hexagonal MoN2Ta in P-6m2, #187 | revTPSS | mean density of states in a window of roughly ±0.2 eV centred on EF: 0.456 states/eV per atom | mean Fermi speed: 4.757 10⁵ m/s
hexagonal silicon carbide in P-6m2, #187 | LDA | mean density of states in a window of roughly ±0.2 eV centred on EF: 0.284 states/eV per atom | mean Fermi speed: 10.75 10⁵ m/s | energy relative to the R3m phase: 1272 meV/atom
hexagonal AsIr in P63/mmc, #194 | WC | mean density of states in a window of roughly ±0.2 eV centred on EF: 0.547 states/eV per atom | mean Fermi speed: 6.842 10⁵ m/s
B2 AgZn, [001]–[110] shear strain: +1.5% | PBEsol | mean density of states in a window of roughly ±0.2 eV centred on EF: 0.239 states/eV per atom | mean Fermi speed: 14.19 10⁵ m/s | strain-induced change in total energy: 0.381 meV/atom | shear stress τ: 0.768 GPa
trigonal N2TaW in P3m1, #156, in the TaNbN2 lattice | PBE | mean density of states in a window of roughly ±0.2 eV centred on EF: 0.621 states/eV per atom
ZrTi3Si4 in Pm, +3.6% shear strain between [100] and [010] | optB88-vdW | mean density of states in a window of roughly ±0.2 eV centred on EF: 0.322 states/eV per atom
A15-type GeV3, under uniaxial strain of +3% in the [111] direction, other dimensions fixed | AM05 | mean density of states in a window of roughly ±0.2 eV centred on EF: 1.513 states/eV per atom
monoclinic Ge2Si2Ti3Zr in Pm, #6, biaxially strained by +1.6% in the (010) plane | LAK | mean density of states in a window of roughly ±0.2 eV centred on EF: 0.395 states/eV per atom
orthorhombic PdPt3 in Pmmm, #47 | PBE | mean density of states in a window of roughly ±0.2 eV centred on EF: 1.792 states/eV per atom | mean Fermi speed: 3.056 10⁵ m/s
cubic Mg7Nb in Fm-3m, #225 | r²SCAN (remark: doubtful) | mean density of states in a window of roughly ±0.2 eV centred on EF: 0.331 states/eV per atom
orthorhombic Mo3NbW in Fmm2, #42, biaxially strained by +1% in the (001) plane | revPBE | mean density of states in a window of roughly ±0.2 eV centred on EF: 0.525 states/eV per atom | ⟨σ∥⟩ (tension positive): 3.813 GPa
tetragonal Co3Cu in P4/mmm, #123 | WC | mean density of states in a window of roughly ±0.2 eV centred on EF: 1.091 states/eV per atom | mean Fermi speed: 2.868 10⁵ m/s | spin polarization P close to the Fermi level: -70.39 % | max. atomic spin moment ms: 1.617 μB
PtSe2 in P-3m1, on the lattice of PtS2 | LDA | mean density of states in a window of roughly ±0.2 eV centred on EF: 0.285 states/eV per atom
orthorhombic Bi2O6RuTi in Pmm2, #25 | PBE | mean density of states in a window of roughly ±0.2 eV centred on EF: 0.350 states/eV per atom
CoNiAl in F-43m | LAK | mean density of states in a window of roughly ±0.2 eV centred on EF: 1.204 states/eV per atom | mean Fermi speed: 2.570 10⁵ m/s | spin polarization P close to the Fermi level: -69.16 % | max. atomic spin moment ms: 2.017 μB
monoclinic S2SeTi3 in Cm, #8, under uniaxial strain of +1.6% in the [100] direction, other dimensions fixed | PBEsol (remark: doubtful) | mean density of states in a window of roughly ±0.2 eV centred on EF: 0.191 states/eV per atom
tetragonal palladium dioxide in I41/amd, #141 | PBEsol | mean density of states in a window of roughly ±0.2 eV centred on EF: 0.563 states/eV per atom
tetragonal CuZr in P4/nmm, #129, in the ZrAg lattice | PW91 | mean density of states in a window of roughly ±0.2 eV centred on EF: 0.664 states/eV per atom | mean Fermi speed: 4.178 10⁵ m/s
Hf2Zr2CN3 in R-3m | SCAN | mean density of states in a window of roughly ±0.2 eV centred on EF: 0.284 states/eV per atom
hexagonal GaTi2 in P63/mmc, #194, under uniaxial strain of +1% in the [11-20] direction | LDA | mean density of states in a window of roughly ±0.2 eV centred on EF: 1.223 states/eV per atom
monoclinic MoNbO6V in Cm, #8 | PBE (remark: doubtful) | mean density of states in a window of roughly ±0.2 eV centred on EF: 0.286 states/eV per atom | spin polarization P close to the Fermi level: 94.42 %
In2TeP in Imma, at 2 GPa | PBE+D3(BJ) | mean density of states in a window of roughly ±0.2 eV centred on EF: 0.194 states/eV per atom
orthorhombic TaW in Cmmm, #65, under uniaxial strain of -3% in the [010] direction | PBEsol | mean density of states in a window of roughly ±0.2 eV centred on EF: 0.716 states/eV per atom | mean Fermi speed: 6.637 10⁵ m/s | strain-induced change in total energy: 10.40 meV/atom | applied uniaxial stress (σ > 0 for tension): -6.811 GPa
tetragonal BN2Sc in P4/mmm, #123, under 6 GPa | LDA | mean density of states in a window of roughly ±0.2 eV centred on EF: 0.142 states/eV per atom